DFT results

Within PET-OMat-S (machine-learned potential), trigonal Co2Pd [P-3m1] is found to have an E_f of 0.07 eV atom⁻¹.
monoclinic ordered Hf0.25Ti0.75Si [P2_1/m] (P21/m-ordered, unlike-pair fraction 30%) was studied in RPBE (remark: doubtful: it includes the strain energy of another functional's geometry), where its E_f equals -0.73 eV atom⁻¹.
trigonal Ga5N6Sc [P3m1] was studied in LDA, where its E_f equals -0.98 eV atom⁻¹.
trigonal C2HfSi [P3m1] (P3m1-ordered, unlike-pair fraction 38%) was studied in optB88-vdW, where its E_f equals -0.20 eV atom⁻¹.
Within GGA-PBE, tetragonal AsMnTi4 [P4/mcc] is found to have an E_f of -0.37 eV atom⁻¹.
Within GGA-PBE, HgSiO3 [R32] is found to have an E_f of -1.36 eV atom⁻¹.
Within SevenNet-l3i5 (machine-learned potential), tetragonal S5SbTa [I4mm] is found to have an E_f of -0.13 eV atom⁻¹.
Within LDA, monoclinic C2MoReTe2 [P2/m] is found to have an E_f of 0.86 eV atom⁻¹.
Within GGA-PBE, TiSi2O6 [C222] is found to have an E_f of -2.86 eV atom⁻¹.
HfTi2Cr2N5 [R3m] was studied in r²SCAN (remark: doubtful: it includes the strain energy of another functional's geometry), where its E_f equals -1.48 eV atom⁻¹.
tetragonal Bi2BrGdO4 [P4/mmm] was studied in MACE-MPA-0 (machine-learned potential), where its E_f equals -2.14 eV atom⁻¹.
Within MS2, Hf2Zr2C3N [R-3m] (remark: doubtful: it includes the strain energy of another functional's geometry) is found to have an E_f of -1.22 eV atom⁻¹.
Within r²SCAN, GeSiO4 [Cmmm] (remark: doubtful: it includes the strain energy of another functional's geometry) is found to have an E_f of -2.28 eV atom⁻¹.
Ga3AlAs4 [R3m] was studied in PET-OMAD-S (machine-learned potential), where its E_f equals -0.34 eV atom⁻¹.
Within GGA-PBEsol, Ge4HfSnO8 [P2/m] is found to have an E_f of -1.78 eV atom⁻¹.
Within optB88-vdW, monoclinic CGeSn2 [Cm] is found to have an E_f of 0.62 eV atom⁻¹.